LiMgCoPb in F-43m was studied in PBEsol, where its incompressibility equals 76 GPa.